Compound, Symmetry, Case, Method, Remark, Result
CaAs2S3O, Cm, -, DD-RSH-CAM, -, "calculated direct gap Eg,dir 2.272 eV"
K2RbSc3Se6, Cm, -, HSE06, -, "calculated direct gap Eg,dir 3.022 eV"
Rb2TaSI5, I4mm, -, PBEsol, doubtful, conduction-band effective mass 0.69 m_0
NbVW2, F-43m, -, PET-OMAD-S (machine-learned potential), -, polycrystalline shear modulus in the Voigt-Reuss-Hill approximation 66.72 GPa; polycrystalline Young's modulus (Hill) 182.0 GPa; second-order elastic constant C11 324.7 GPa; second-order elastic constant C12 172.1 GPa; second-order elastic constant C44 61.00 GPa; Poisson's ratio (Hill) 0.364
Sn2C, Fm-3m, -, PBEsol+SOC, -, mean atomic volume 20.4 A^3/atom
HfZr2SiC4, P3m1, +1.5% biaxial strain in the (11-20) plane, PBEsol, -, min. optical phonon freq. at Γ (imag. as negative) 40.57 cm-1
Sr2P2O7, C2/m, -, r²SCAN+D4, -, formation energy -2.99 eV per atom
Ga5AlN2P4, P3m1, "+1.6% biaxial strain in the (11-20) plane, other dimensions held", r2SCAN, -, mean NN distance 2.180 Å; shortest P–neighbor distance in the first coordination shell 2.307 Å; distance from P to its farthest first-shell neighbor 2.395 Å
CaHN, I4mm, same cell size and shape as SrHN, DD-RSH-CAM, -, "calculated direct gap Eg,dir 3.371 eV"
BaLaNO, R3m, -, PET-OMat-S (machine-learned potential), without LO-TO splitting, highest-frequency Γ mode without LO–TO splitting 427 cm-1
Mg2ScPd2, C2/m, "uniaxially strained by +1.6% along [001], zero transverse strain", HISS+SOC, doubtful: it relaxed to a cell whose proportions differ from the given one's by over 8%, average DOS within approximately ±0.2 eV of the Fermi level 0.328 states/eV per atom; strain energy 2.054 meV atom⁻¹; uniaxial stress σ (positive in tension) 2.274 GPa
Mg3ZnSi2O8, Cm, uniaxially strained by +3% along [001], r2SCAN, -, mean atomic volume 8.9 A^3/atom
Ca2AgAlS4, I-42m, -, PBEsol, -, "second-order elastic constant C33 63.96 GPa; second-order elastic constant C44 1.63 GPa; maximum zone-centre phonon frequency ω_max of the modelled cell 410.7 cm-1; Poisson's ratio (Hill) 0.454; speed of sound (longitudinal, polycrystalline) 4.557 km/s; transverse acoustic velocity vT in polycrystalline form 1.323 km/s"
PoSe2, P-1, -, HSE06+D3(BJ), -, mean atomic volume 27.0 A^3/atom
Al4S4TeSe, Cm, -4.5% biaxial (100) strain at constant perpendicular cell length, r²SCAN+D3(BJ), -, mean NN distance 2.270 Å; shortest S–neighbor distance in the first coordination shell 2.170 Å; distance from S to its farthest first-shell neighbor 2.384 Å
ordered BaS0.5Se0.5, R-3m, uniaxially strained by -1.6% along [0001], HSE06, -, strain averaged over the two transverse directions 0.499 %